Ta₄MoVC₆(110) surface [C2/m], 8.8 Å thick | SG4 (remark: doubtful: it includes the strain energy of another functional's geometry) | surface energy per unit area: 2.7 J m-2
Mg₂Ga₂S₂Se₃ [P-3m1] | PET-OMat-S+D3(BJ) (machine-learned potential) | formation energy per atom: -1.0 eV atom⁻¹